crystal; case; theory; Al–As(leaving group) distance [Å]
the intermediate in the aqueous cleavage of the Al-As bond of AlCl2(H2O)-AsH2 (a cluster model of AlAs) by HF; "3 further explicit waters, etchant at 1 mol/L, direct path with no adduct; at this point: with the bond whole and no new group other than water on the metal"; B3LYP-D4/C-PCM; 2.694
reaction intermediate for cleavage of the Al–As bond in AlCl2(H2O)-AsH2 (AlAs cluster model) by HBr in aqueous solution; "3 further explicit waters, etchant at 1 mol/L, its parts already together, direct path with no adduct; at this point: with the bond whole and no new group other than water on the metal"; B3LYP-D4/C-PCM; 2.674